First-principles data

WAl (P4/nmm); Ziman's formula (on r²SCAN's electron-phonon coupling, with PBEsol's spin-orbit correction); temperature coefficient of the phonon-limited resistivity at 300 K (r2SCAN, with any spin-orbit correction) 0.382 % per K
Hf3ZnN (Cmcm); Ziman's formula (on r²SCAN's electron-phonon coupling, with PBEsol's spin-orbit correction); temperature coefficient of the phonon-limited resistivity at 300 K (r2SCAN, with any spin-orbit correction) 0.365 % per K
TiWB2 (Amm2); Ziman's formula (on r²SCAN's electron-phonon coupling, with PBEsol's spin-orbit correction); temperature coefficient of the phonon-limited resistivity at 300 K (r2SCAN, with any spin-orbit correction) 0.460 % per K
Sc4Bi3Te (Pmm2), spin-orbit: if heavy; Ziman's formula (on r²SCAN's electron-phonon coupling, with PBEsol's spin-orbit correction); temperature coefficient of the phonon-limited resistivity at 300 K (r2SCAN, with any spin-orbit correction) 0.366 % per K
hexagonal Ta2N (P-31m); Ziman's formula (on r²SCAN's electron-phonon coupling, with PBEsol's spin-orbit correction); temperature coefficient of the phonon-limited resistivity at 300 K (r2SCAN, with any spin-orbit correction) 0.371 % per K
TaNiGe (Pnma); Ziman's formula (on r²SCAN's electron-phonon coupling, with PBEsol's spin-orbit correction); temperature coefficient of the phonon-limited resistivity at 300 K (r2SCAN, with any spin-orbit correction) 0.355 % per K
Sc3Te4 (R3m); Ziman's formula (on r²SCAN's electron-phonon coupling, with PBEsol's spin-orbit correction); temperature coefficient of the phonon-limited resistivity at 300 K (r2SCAN, with any spin-orbit correction) 0.355 % per K
Pd7Tl (Fm-3m); Ziman's formula (on r²SCAN's electron-phonon coupling, with PBEsol's spin-orbit correction); temperature coefficient of the phonon-limited resistivity at 300 K (r2SCAN, with any spin-orbit correction) 0.350 % per K
Ac2PtSe (R-3m); Ziman's formula (on r²SCAN's electron-phonon coupling, with PBEsol's spin-orbit correction); temperature coefficient of the phonon-limited resistivity at 300 K (r2SCAN, with any spin-orbit correction) 0.341 % per K
Hf4C2N (C2/m); Ziman's formula (on r²SCAN's electron-phonon coupling, with PBEsol's spin-orbit correction); temperature coefficient of the phonon-limited resistivity at 300 K (r2SCAN, with any spin-orbit correction) 0.433 % per K
SrLa4Te5 (I4/mmm); Ziman's formula (on r²SCAN's electron-phonon coupling, with PBEsol's spin-orbit correction); temperature coefficient of the phonon-limited resistivity at 300 K (r2SCAN, with any spin-orbit correction) 0.342 % per K
HfZr5Si4 (P4/m); Ziman's formula (on r²SCAN's electron-phonon coupling, with PBEsol's spin-orbit correction); temperature coefficient of the phonon-limited resistivity at 300 K (r2SCAN, with any spin-orbit correction) 0.377 % per K